compound & symmetry & system & method & remark & result \\
\hline
Al2ScN3 & I-4m2 & silicon dopant on an aluminum site (SiAl), substitution level 1/10 & HSE06 & - & calculated widest gap near the Fermi level 3.423 eV; calculated gap between filled and empty levels 0.000 eV \\
Y3Sc3In2N8 & R-3m & C substituting for N (site 3 of 4), 1 in 24 & HSE06 & doubtful & calculated widest gap near the Fermi level 0.706 eV \\
Cd2SSe & Cm & - & r²SCAN+D4 & - & calculated widest gap near the Fermi level 1.323 eV; calculated gap between filled and empty levels 1.323 eV \\
NbLiO2 & P6_3/mmc & tantalum dopant on a lithium site (TaLi), substitution level 1/8 & HSE06 & - & calculated widest gap near the Fermi level 1.338 eV; calculated gap between filled and empty levels 0.000 eV \\